- gaseous ZnMe(OCH2CF3), name: methyl(2,2,2-trifluoroethoxo)zinc: ωB97M-V//ωB97X-D3(BJ) Zn 4s share of the extra electron's orbital in the relaxed anion 44 %, C 2p share of the extra electron's orbital in the relaxed anion 12 %, C 2s share of the extra electron's orbital in the relaxed anion 5 %, O 2p share of the extra electron's orbital in the relaxed anion 5 %, share of the extra electron's orbital in the relaxed anion that lies outside the free atoms' occupied shells 31 %, root-mean-square radius of the extra electron's orbital in the relaxed anion 2.4 Å
- gaseous acetic acid (AcOH), C atom (bonded to 3 H and C), isolated molecule: RPBE ΔSCF on r2SCAN+rVV10 geometries core-level C 1s binding energy (from the vacuum level, calibrated to one measured line) 291.49 eV, core-level C 1s binding-energy shift (relative to C bonded to 4 H in gaseous CH4) 0.65 eV
- W(CH3C(CH2)(CH3)N)((CH3)3CN) adsorbed on Si-terminated tetragonal WSi2(112): RPBE//rev-vdW-DF2 (remark: the same calculation in rev-vdW-DF2 missed its lab check) formation energy (against W(s), CH4(g), NH3(g) and H2(g)) 6.94 eV
- SiCl2 adsorbed on Si0.5Ge0.5(100)-(2×1), with one H on each dimer atom, coverage 0.82 per nm², intact: ωB97M-V//r2SCAN+rVV10 (remark: not checked against measurements; one random arrangement of the alloy; at best metastable, as a reacted form is lower in r2SCAN+rVV10) adsorption energy (negative if bound) -0.55 eV